First-principles data

Q: What does LDA give for ordered In$_{0.5}$Ga$_{0.5}$S$_{0.5}$Se$_{0.5}$ (R3m) (remark: doubtful: it includes the strain energy of another functional's geometry)?
A: The formation energy is -0.6 eV per atom.

Task: estimate the PBE0@PBE result for C substituting for N (site 5 of 6) in LaBN2 (P-1) (1 in 12) (remark: doubtful).
Answer: theoretical widest gap near the Fermi level 2.322 eV

Task: estimate the PBEsol result for a neutral native N interstitial in ordered Ge$_{1.5}$Si$_{1.5}$N$_4$ (Imm2) (28-atom host supercell).
Answer: largest shift of a host atom 0.489 Å

Q: What does PBEsol give for the (100) face of Ni-Fe compound Ni$_3$Fe (I4/mmm) (thickness t = 3.5 Å)?
A: The work function is 4.8 eV.

Task: estimate the PBE result for LiAlS$_2$ (lithium aluminum sulfide) (R3m).
Answer: lattice constant a 3.796 Å, lattice constant c 19.48 Å, density 2.008 g/cm³, mean distance to the nearest neighbour 2.247 Å and mean distance from S to its 4 nearest neighbours 2.365 Å

Q: What does optB88-vdW give for Pt$_6$GeGa$_2$ (P$\bar{6}$)?
A: The volume is 16 Å³ per atom.

Task: estimate the AM05 result for LiSc (P4/mmm).
Answer: density of states within about 0.2 eV of the Fermi level 1.186 states/eV per atom and mean Fermi velocity 2.849 10⁵ m/s

Q: What does r²SCAN+rVV10 give for the neutral O interstitial in WB (tungsten boride) (C2/c) (32-atom supercell, W-rich conditions) (remark: doubtful: it includes the strain energy of another functional's geometry)?
A: The formation energy is 2.2 eV.